Simulation summary

r2SCAN run on trigonal F6 Li2 V1 (P3̄1m) finished: ΔEf = -3.20 eV per atom
HSE06 run on orthorhombic Au2 Mg1 Y1 (Amm2) finished: frequency of the lowest Γ-point optical mode (negative values denote imaginary frequencies) = 59.27 1/cm
LDA run on trigonal Pt3 S1 Se4 Te1 (P3m1) finished: reflectance at 589 nm = 52.33 %, refractive index at 589 nm = 3.799, optical extinction coefficient at a wavelength of 589 nm = 2.974, refractive index at 193 nm = 1.763, optical extinction coefficient at a wavelength of 193 nm = 1.881
BEEF-vdW run on tetragonal Au3 Sb1 Sr4 (I4/mmm) finished: electronic density of states near the Fermi level (within about 0.2 eV) = 0.581 states/eV per atom
PBEsol+SOC run on VFePdNi (P2/m), on the lattice of MnFePdNi finished: net magnetic moment μ = 0.60 μB per atom
PBEsol run on monoclinic As1 Cd1 P1 (C2), at 1 GPa finished: volume per atom = 20.2 Å³/atom
HSE06 run on monoclinic Ge3 Mg4 Sn1 Sr4 (Pm) (remark: doubtful: it includes the strain energy of another functional's geometry) finished: ΔEf = -0.59 eV per atom
r2SCAN run on tetragonal Hf5 Rh1 Ru4 (P4/mmm) finished: volume per atom = 16.8 Å³/atom
TASK run on tetragonal Ge4 N8 Pb1 Si1 (I4̄), -0.8% uniaxial strain along [001] finished: calculated minimum direct band gap = 2.356 eV
PBEsol run on cubic H6 Li2 Pt1 (Fm3̄m), -1% uniaxial strain along [110] finished: strain energy per atom = 0.241 meV per atom, uniaxial tensile stress (negative in compression) = -0.700 GPa
PET-OMat-S (machine-learned potential) run on tetragonal Cr1 P1 Pd1 Pt4 (P4/mmm) (remark: without LO-TO splitting) finished: highest optical phonon frequency at Γ = 328 1/cm
BLYP run on orthorhombic Li2 Nb1 O3 (Immm) (remark: doubtful: it includes the strain energy of another functional's geometry) finished: ΔEf = -2.51 eV per atom